Computed values

In2Al (space group I4/mmm) | PBE (remark: doubtful) | average band velocity magnitude at EF: 10.13 10⁵ m/s
NiAs-type ScTe, (0001)-plane biaxial strain: +3%, cell clamped out of plane | PBEsol (remark: doubtful) | average band velocity magnitude at EF: 3.289 10⁵ m/s
L21 Co2MnSi | PBEsol | average band velocity magnitude at EF: 5.275 10⁵ m/s | spin polarisation of the electronic states near the Fermi level: 98.12 % | elastic constant C44: 158.8 GPa | largest local magnetic moment (spin contribution): 2.836 μB [lab value: ordered moment 3.57 μB (Heusler, for Mn)]
MoIrSi (space group F-43m), on the lattice of MoCoSi | r2SCAN (remark: doubtful) | average band velocity magnitude at EF: 4.622 10⁵ m/s